Computed values

Calculations on a Ga atom (neighbours O at 1.81, 1.82 and 1.87 Å; nearest metal Ga at 3.12 Å; 1.87 Å from the defect) at an O vacancy (charge +1; the missing O was bonded to 1 In and 2 Ga; nearest metals Ga at 1.8 Å, Ga at 1.9 Å, In at 2.3 Å, In at 3.5 Å and Ga at 3.6 Å) in amorphous InGaO_x (In/Ga = 1/1) with r²SCAN (remark: not checked against measurements; a learned potential made the glass; this method's Ga and In couplings were 30 to 70% too small in two measured radicals; the isotropic part lacks core polarization; this form is never the stable one in HSE06) yield an isotropic ⁶⁹Ga hyperfine coupling of 517 MHz, a principal ⁶⁹Ga hyperfine value (smallest in size) of 477 MHz, a principal ⁶⁹Ga hyperfine value (middle in size) of 484 MHz and a principal ⁶⁹Ga hyperfine value (largest in size) of 591 MHz. With HSE06, we obtain for substitutional As on the O site (AsO) in monoclinic hafnium dioxide (charge 0, spin 1/2, on the O site with 3 Hf at a mean 2.08 Å, about C1 symmetry, nucleus: O with 3 Hf at 2.06 to 2.14 Å, 3.14 Å from the atom with the most spin) (remark: this charge is never the stable one) a net p spin on the atom (in its PAW sphere) of 0.015 electrons. With HSE06 on r²SCAN geometries, we obtain for an O atom (bonded to 1 In, 1 Ga and 1 Zn; 3.69 Å from the defect) at interstitial H (charge -1; as a hydroxyl; nearest metals Ga at 2.4 Å, Zn at 2.5 Å, Ga at 2.7 Å, In at 2.9 Å and Zn at 3.0 Å) in amorphous InGaZnO4 of low density (5.53 g/cm³) (remark: such values missed their lab check; a learned potential made the glass; metals trap two of the electrons, and in HSE06 such forms are almost never as stable as charge +1; includes a lasting rearrangement of the glass) a quadrupole coupling C_Q of ¹⁷O of 5.10 MHz. Calculations on the H–vacancy complex (H_i–v_Si) in 4H-carborundum (4H polytype, charge -1, spin 1, on the hexagonal site of Si, about C3v symmetry, nucleus: Si with 4 C at 1.83 to 1.91 Å, 1.83 Å from the atom with the most spin, mean of 6 alike) with HSE06 (remark: the isotropic part lacks core polarization) yield a principal ²⁹Si hyperfine value (smallest in size) of 10.7 MHz, a principal ²⁹Si hyperfine value (middle in size) of 11.7 MHz and a principal ²⁹Si hyperfine value (largest in size) of 12.4 MHz. Calculations on the reaction N-H* + SiHCl3 → N-SiHCl2* + HCl on amorphous Si3N4 with surface densities of 4.3 NH2 and 4.3 NH per nm² (1.16 nm² surface unit cell, gas-phase pressure of 10 Pa) with transition-state theory on optB88-vdW//r²SCAN+rVV10 (remark: not checked against measurements; its edge-sharing tetrahedra may be unusually reactive; one patch of a glass that a learned potential made; the adsorbed by-product has given its proton to another atom; the slab has a lower form) yield a Arrhenius activation energy of desorption of the gaseous product (250 °C) of 0.66 eV and a log10 of the rate constant of desorption of the gaseous product in s⁻¹ (250 °C) of 10.1. With GGA-PBEsol, we obtain for a superlattice of alternating (111) layers of perovskite SrTiO3 and LaAlO3 (3/1 cation-plane stacking, zero stress, P1 symmetry, pseudocubic a ≤ b ≤ c) (remark: the same calculation in PBEsol on the r2SCAN+rVV10 structure missed its lab check) an optical permittivity along a of 5.63, an optical permittivity along b of 5.67 and an optical permittivity along c of 5.69. With r²SCAN, we obtain for NbPtGe [Pnma] (at the r2SCAN equilibrium geometry, lattice constants ordered b < a < c) a product ρλ of resistivity and mean free path (constant mean free path, along a) of 20.8 ×10⁻¹⁶ Ω m², a product ρλ of resistivity and mean free path (constant mean free path, along b) of 22.1 ×10⁻¹⁶ Ω m², a product ρλ of resistivity and mean free path (constant mean free path, along c) of 18.4 ×10⁻¹⁶ Ω m² and a product ρλ of resistivity and mean free path (constant mean free path, from the conductivity's mean over directions) of 20.3 ×10⁻¹⁶ Ω m². With HSE06 on r²SCAN geometries, we obtain for an In atom (bonded to 6 O at 2.13 to 2.35 Å) in amorphous phase of In-Ga-Zn-O with 3:1:2 cation stoichiometry (defect-free quenched configuration #2) (remark: such values missed their lab check, which had only other elements; a learned potential made the glass) a quadrupole coupling C_Q of ¹¹⁵In of -153 MHz. With rev-vdW-DF2, we obtain for an adlayer of CHC on Hf/N-terminated HfN(100) (1.03 nm² cell) (remark: the surface itself rearranges; the program warned about an electronic state) a work function (8.8 per nm²) of 3.56 eV, a mean Bader charge per adsorbate (8.8 per nm²) of -0.65 e, a work function (9.7 per nm²) of 3.29 eV, a mean Bader charge per adsorbate (9.7 per nm²) of -0.67 e, a work function (10.7 per nm²) of 3.62 eV and a mean Bader charge per adsorbate (10.7 per nm²) of -0.65 e. With LAK on r²SCAN geometries, we obtain for a Ga atom (neighbours O at 1.83, 1.88, 1.95 and 2.07 Å; nearest metal Ga at 2.99 Å; 1.67 Å from the defect) at an O vacancy (charge +1; the missing O was bonded to 3 Ga; nearest metals Ga at 1.7 Å, Ga at 1.7 Å, Zn at 3.1 Å, Ga at 3.3 Å and Zn at 3.3 Å) in amorphous phase of In-Ga-Zn-O with 1:3:2 cation stoichiometry (remark: a learned potential made the glass; this form is never the stable one in HSE06) a net s spin on the atom (in its PAW sphere) of 0.013 electrons, a net p spin on the atom (in its PAW sphere) of 0.024 electrons and a net d spin on the atom (in its PAW sphere) of 0.013 electrons. With r²SCAN+SOC, we obtain for YAu2 [I4/mmm] (r2SCAN structure) a mean Fermi velocity of 7.57 ×10⁵ m/s. Calculations on a vacuum-separated Hf0.5Zr0.5O2 (110) slab containing 6 cation planes and constructed from the tetragonal structure (space group P42/nmc) (indexed on a 3.6 × 3.6 × 5.2 Å cell, Hf and Zr in alternate planes, in-plane lattice relaxed, with areas as cut, bare) with r²SCAN+rVV10 (remark: not checked against measurements; the k-mesh can miss a band edge) yield an electron affinity (from the bulk band edge, mean of both faces) of 3.46 eV.